{"formula": "initial complex formed by AlF3 and SiH2Cl2 en route to Al(SiHCl2)F2 and HF via gas-phase silylation", "case": "singlet", "xc": "ωB97X-D3(BJ)", "entropy at 298 K and 1 bar relative to the separated reactants [J/(mol K)]": -146.4, "Al-Cl distance (additional bond between the two reactants) [Å]": 2.38, "Al-Cl Mayer bond order (additional bond between the two reactants)": 0.48, "total Hirshfeld charge on the first reactant's atoms [e]": -0.26}
{"formula": "prereaction complex for the ligand exchange NbF5(g) + SiH(CH3)3(g) → NbHF4(g) + SiF(CH3)3(g)", "case": "singlet", "xc": "ωB97X-D3(BJ)", "entropy at 298 K and 1 bar relative to the separated reactants [J/(mol K)]": -147.2, "Nb-Si distance (additional bond between the two reactants) [Å]": 3.38, "Nb-Si Mayer bond order (additional bond between the two reactants)": 0.16, "total Hirshfeld charge on the first reactant's atoms [e]": -0.15}
{"formula": "prereaction complex for the ligand exchange MoO2Cl2(g) + Al(CH3)3(g) → MoO2(CH3)Cl(g) + Al(CH3)2Cl(g)", "case": "singlet", "xc": "ωB97X-D3(BJ)", "entropy at 298 K and 1 bar relative to the separated reactants [J/(mol K)]": -180.7, "O-Al distance (additional bond between the two reactants) [Å]": 1.95, "O-Al Mayer bond order (additional bond between the two reactants)": 0.46, "total Hirshfeld charge on the first reactant's atoms [e]": 0.11}
{"formula": "the reactant complex of the gas-phase insertion Pt(CH3)3Cp + SiH2 → Pt(SiH2CH3)(CH3)2Cp", "case": "singlet", "xc": "ωB97X-D3(BJ)", "entropy at 298 K and 1 bar relative to the separated reactants [J/(mol K)]": -186.3, "total Hirshfeld charge on the first reactant's atoms [e]": 0.22}
{"formula": "initial complex formed by Al(CH3)2Cl and SiH2Cl2 en route to Al(SiHCl2)(CH3)Cl and CH4 via gas-phase silylation", "case": "singlet", "xc": "ωB97X-D3(BJ)", "entropy at 298 K and 1 bar relative to the separated reactants [J/(mol K)]": -158.0, "Al-Cl distance (additional bond between the two reactants) [Å]": 2.55, "Al-Cl Mayer bond order (additional bond between the two reactants)": 0.32, "total Hirshfeld charge on the first reactant's atoms [e]": -0.17}
{"formula": "reactant complex (RC) for the addition reaction MoO2F2 + HCHO → Mo(HCOO)(OH)F2 in the gas phase", "case": "singlet", "xc": "ωB97X-D3(BJ)", "entropy at 298 K and 1 bar relative to the separated reactants [J/(mol K)]": -145.1, "Mo-O distance (additional bond between the two reactants) [Å]": 2.34, "Mo-O Mayer bond order (additional bond between the two reactants)": 0.27, "total Hirshfeld charge on the first reactant's atoms [e]": -0.21}
{"formula": "the product complex of the gas-phase ligand exchange ZrF4 + AlH(CH3)2 → ZrHF3 + Al(CH3)2F", "case": "singlet", "xc": "ωB97X-D3(BJ)", "entropy at 298 K and 1 bar relative to the separated reactants [J/(mol K)]": -156.8, "F-Al distance (additional bond between the two reactants) [Å]": 1.85, "F-Al Mayer bond order (additional bond between the two reactants)": 0.54, "total Hirshfeld charge on the first reactant's atoms [e]": -0.03}
{"formula": "intermediate in the gas-phase ligand-exchange reaction TiI4 + TiCl4 → TiClI3 + TiCl3I", "case": "singlet, with both the old and the new bonds", "xc": "ωB97X-D3(BJ)", "entropy at 298 K and 1 bar relative to the separated reactants [J/(mol K)]": -152.2, "total Hirshfeld charge on the first reactant's atoms [e]": 0.09}
{"formula": "complex of RhH(PF3)2 with SiH3SiH2Cl formed when RhCl(PF3)2 and Si2H6 exchange ligands in the gas phase", "case": "singlet", "xc": "ωB97X-D3(BJ)", "entropy at 298 K and 1 bar relative to the separated reactants [J/(mol K)]": -177.1, "Rh-Si distance (shorter additional bond between the two reactants) [Å]": 2.42, "Rh-Si Mayer bond order (shorter additional bond between the two reactants)": 0.57, "Rh-Si distance (longer additional bond between the two reactants) [Å]": 2.50, "Rh-Si Mayer bond order (longer additional bond between the two reactants)": 0.49, "Rh-H distance (shorter additional bond between the two reactants) [Å]": 1.72}
{"formula": "the product complex of the gas-phase ligand exchange Ti(N(CH3)2)3Cp + BH3 → TiH(N(CH3)2)2Cp + BH2N(CH3)2", "case": "singlet", "xc": "ωB97X-D3(BJ)", "entropy at 298 K and 1 bar relative to the separated reactants [J/(mol K)]": -207.2, "N-B distance (additional bond between the two reactants) [Å]": 1.58, "N-B Mayer bond order (additional bond between the two reactants)": 0.75, "total Hirshfeld charge on the first reactant's atoms [e]": 0.31}
{"formula": "reactant complex of the gas-phase reaction Zr(N(CH3)2)4 + cyclo[NHSiH2NHSiH2] → Zr(NHSiH2NHSiH2N(CH3)2)(N(CH3)2)3", "case": "singlet; second reactant: a molecular model of a silazane ring of two Si; surface modeled: silicon nitride", "xc": "ωB97X-D3(BJ)", "remark": "a structure keeps a stray imaginary mode", "entropy at 298 K and 1 bar relative to the separated reactants [J/(mol K)]": -210.1}
{"formula": "gas-phase adduct of ZrCl4 with CH3OH preceding protonolysis to Zr(CH3O)Cl3 and HCl", "case": "singlet", "xc": "ωB97X-D3(BJ)", "entropy at 298 K and 1 bar relative to the separated reactants [J/(mol K)]": -137.7, "total Hirshfeld charge on the first reactant's atoms [e]": -0.23}
{"formula": "reactant complex of the gas-phase ligand exchange MoO2(acac)2 + AlH3 → MoH(O)2(acac) + AlH2(acac)", "case": "singlet; acac: acetylacetonate", "xc": "ωB97X-D3(BJ) (ωB97X-V for some structures)", "entropy at 298 K and 1 bar relative to the separated reactants [J/(mol K)]": -152.8}
{"formula": "intermediate in the gas-phase ligand-exchange reaction Al(CH3)2Cl + Al(C2H5)3 → Al(C2H5)(CH3)2 + Al(C2H5)2Cl", "case": "singlet, with both the old and the new bonds", "xc": "ωB97X-D3(BJ)", "entropy at 298 K and 1 bar relative to the separated reactants [J/(mol K)]": -199.7, "Al-H distance (additional bond between the two reactants) [Å]": 2.04, "Al-H Mayer bond order (additional bond between the two reactants)": 0.13, "total Hirshfeld charge on the first reactant's atoms [e]": -0.03}
{"formula": "pre-reactive complex for the oxidative addition reaction Co(CO)3 + CH3CH2I → Co(C2H5)I(CO)3 in the gas phase", "case": "doublet", "xc": "ωB97X-D3(BJ)", "entropy at 298 K and 1 bar relative to the separated reactants [J/(mol K)]": -150.8, "total Hirshfeld charge on the first reactant's atoms [e]": -0.23, "net spin population on the first reactant's atoms": 0.97}
{"formula": "the reactant complex of the gas-phase protolysis CuCl + CH3CH(CH3)OH → Cu(CH3CH(CH3)O) + HCl", "case": "singlet", "xc": "ωB97X-D3(BJ)", "entropy at 298 K and 1 bar relative to the separated reactants [J/(mol K)]": -146.8, "total Hirshfeld charge on the first reactant's atoms [e]": -0.22}